Simulation summary

| crystal | space group | system | functional | remark | result |
|---|---|---|---|---|---|
| Hf3Ru3BP2 | #189 | - | PBEsol+DMFT | - | maximum dynamically screened moment of a d shell in the paramagnetic state 0.071 Bohr magnetons; maximum equal-time d-shell moment 1.495 Bohr magnetons; quasiparticle mass renormalization 1.091 |
| La2Mn2O3Te2 | #139 | -2.4% (100) biaxial strain, out-of-plane dimension fixed | PBEsol+DMFT | - | maximum dynamically screened moment of a d shell in the paramagnetic state 4.752 Bohr magnetons; maximum equal-time d-shell moment 4.778 Bohr magnetons |
| ScTiP2 | #166 | - | PBEsol+DMFT | - | maximum dynamically screened moment of a d shell in the paramagnetic state 0.172 Bohr magnetons; maximum equal-time d-shell moment 1.575 Bohr magnetons; quasiparticle mass renormalization 1.149 |
| ZrNbGa2Sb2 | #99 | - | PBEsol+DMFT | - | maximum dynamically screened moment of a d shell in the paramagnetic state 0.142 Bohr magnetons; maximum equal-time d-shell moment 1.756 Bohr magnetons; quasiparticle mass renormalization 1.048 |
| TiTa7 | #123 | lattice fixed to that of TiMo7 | PBEsol+DMFT | - | maximum dynamically screened moment of a d shell in the paramagnetic state 0.223 Bohr magnetons; maximum equal-time d-shell moment 1.624 Bohr magnetons; quasiparticle mass renormalization 1.040 |
| Cr2Ge2STe3 | R3m | - | PBEsol+DMFT | - | maximum dynamically screened moment of a d shell in the paramagnetic state 4.206 Bohr magnetons; maximum equal-time d-shell moment 4.307 Bohr magnetons |
| HfCo2In | Fm-3m | - | PBEsol+DMFT | - | maximum dynamically screened moment of a d shell in the paramagnetic state 0.476 Bohr magnetons; maximum equal-time d-shell moment 1.462 Bohr magnetons; quasiparticle mass renormalization 1.987 |
| antiperovskite Co3MgC | - | - | PBEsol+DMFT | - | maximum dynamically screened moment of a d shell in the paramagnetic state 0.346 Bohr magnetons; maximum equal-time d-shell moment 1.423 Bohr magnetons; quasiparticle mass renormalization 1.909 |
| RuPt3 | #47 | - | PBEsol+DMFT | - | maximum dynamically screened moment of a d shell in the paramagnetic state 0.332 Bohr magnetons; maximum equal-time d-shell moment 1.637 Bohr magnetons; quasiparticle mass renormalization 1.134 |
| TiPtSi | #216 | +0.5% (001) biaxial strain | PBEsol+DMFT | - | maximum dynamically screened moment of a d shell in the paramagnetic state 0.000 Bohr magnetons; maximum equal-time d-shell moment 1.573 Bohr magnetons |
| MgHfPdIn | F-43m | - | PBEsol+DMFT | - | maximum dynamically screened moment of a d shell in the paramagnetic state 0.017 Bohr magnetons; maximum equal-time d-shell moment 0.724 Bohr magnetons; quasiparticle mass renormalization 1.007 |
| Ba2Cu2CoO2Se2 | I4/mmm | - | PBEsol+DMFT | - | maximum dynamically screened moment of a d shell in the paramagnetic state 2.703 Bohr magnetons; maximum equal-time d-shell moment 2.756 Bohr magnetons |
| ε-Ti2N | P42/mnm | - | PBEsol+DMFT | - | maximum dynamically screened moment of a d shell in the paramagnetic state 0.091 Bohr magnetons; maximum equal-time d-shell moment 1.562 Bohr magnetons; quasiparticle mass renormalization 1.181 |
| RbRhS2 | #166 | - | PBEsol+DMFT | - | maximum dynamically screened moment of a d shell in the paramagnetic state 0.000 Bohr magnetons; maximum equal-time d-shell moment 1.160 Bohr magnetons |
| SrRh3Ga2 | #191 | - | PBEsol+DMFT | - | maximum dynamically screened moment of a d shell in the paramagnetic state 0.058 Bohr magnetons; maximum equal-time d-shell moment 1.134 Bohr magnetons; quasiparticle mass renormalization 1.117 |
| TiGaAl | P-6m2 | - | PBEsol+DMFT | - | maximum dynamically screened moment of a d shell in the paramagnetic state 0.300 Bohr magnetons; maximum equal-time d-shell moment 1.690 Bohr magnetons; quasiparticle mass renormalization 1.255 |
| HfZrMo2 | #225 | lattice fixed to that of HfTaMo2 | PBEsol+DMFT | - | maximum dynamically screened moment of a d shell in the paramagnetic state 0.249 Bohr magnetons; maximum equal-time d-shell moment 1.785 Bohr magnetons; quasiparticle mass renormalization 1.117 |
| TiAl2 | Cmmm | - | PBEsol+DMFT | - | maximum dynamically screened moment of a d shell in the paramagnetic state 0.106 Bohr magnetons; maximum equal-time d-shell moment 1.651 Bohr magnetons; quasiparticle mass renormalization 1.156 |
| PdAgO2 | #47 | - | PBEsol+DMFT | - | maximum dynamically screened moment of a d shell in the paramagnetic state 0.009 Bohr magnetons; maximum equal-time d-shell moment 0.869 Bohr magnetons; quasiparticle mass renormalization 1.016 |
| Ti3C | #167 | - | PBEsol+DMFT | - | maximum dynamically screened moment of a d shell in the paramagnetic state 0.138 Bohr magnetons; maximum equal-time d-shell moment 1.609 Bohr magnetons; quasiparticle mass renormalization 1.207 |
| LaRh2Si2N | I4/mmm | +1.5% biaxial strain in the (100) plane | PBEsol+DMFT | - | maximum dynamically screened moment of a d shell in the paramagnetic state 0.000 Bohr magnetons; maximum equal-time d-shell moment 1.160 Bohr magnetons; quasiparticle mass renormalization 1.035 |
| NiSbAs | #14 | - | PBEsol+DMFT | - | maximum dynamically screened moment of a d shell in the paramagnetic state 0.054 Bohr magnetons; maximum equal-time d-shell moment 1.003 Bohr magnetons; quasiparticle mass renormalization 1.102 |
| Ta3W2Ru | #123 | - | PBEsol+DMFT | - | maximum dynamically screened moment of a d shell in the paramagnetic state 0.065 Bohr magnetons; maximum equal-time d-shell moment 1.494 Bohr magnetons; quasiparticle mass renormalization 1.025 |
| Hf4CoAl | I422 | - | PBEsol+DMFT | - | maximum dynamically screened moment of a d shell in the paramagnetic state 0.128 Bohr magnetons; maximum equal-time d-shell moment 1.441 Bohr magnetons; quasiparticle mass renormalization 1.073 |
| CdMn4Se4Te | #8 | - | PBEsol+DMFT | not the ground state | maximum dynamically screened moment of a d shell in the paramagnetic state 4.798 Bohr magnetons; maximum equal-time d-shell moment 4.819 Bohr magnetons |
| NbTiPtSe6 | P3m1 | - | PBEsol+DMFT | - | maximum dynamically screened moment of a d shell in the paramagnetic state 0.205 Bohr magnetons; maximum equal-time d-shell moment 1.714 Bohr magnetons; quasiparticle mass renormalization 1.136 |
| Rh4Ni | #12 | - | PBEsol+DMFT | - | maximum dynamically screened moment of a d shell in the paramagnetic state 0.289 Bohr magnetons; maximum equal-time d-shell moment 1.313 Bohr magnetons; quasiparticle mass renormalization 1.432 |
| CuAlC4N4 | #215 | - | PBEsol+DMFT | - | maximum dynamically screened moment of a d shell in the paramagnetic state 0.000 Bohr magnetons; maximum equal-time d-shell moment 0.354 Bohr magnetons |
| Nb3CrC4 | Pm-3m | - | PBEsol+DMFT | - | maximum dynamically screened moment of a d shell in the paramagnetic state 1.720 Bohr magnetons; maximum equal-time d-shell moment 2.476 Bohr magnetons |
| Hf2NbSi | #123 | - | PBEsol+DMFT | - | maximum dynamically screened moment of a d shell in the paramagnetic state 0.150 Bohr magnetons; maximum equal-time d-shell moment 1.724 Bohr magnetons; quasiparticle mass renormalization 1.054 |
| C15 TaV2 | Fd-3m | - | PBEsol+DMFT | - | maximum dynamically screened moment of a d shell in the paramagnetic state 0.229 Bohr magnetons; maximum equal-time d-shell moment 1.869 Bohr magnetons; quasiparticle mass renormalization 1.165 |
| PtRu | #166 | - | PBEsol+DMFT | - | maximum dynamically screened moment of a d shell in the paramagnetic state 0.242 Bohr magnetons; maximum equal-time d-shell moment 1.617 Bohr magnetons; quasiparticle mass renormalization 1.183 |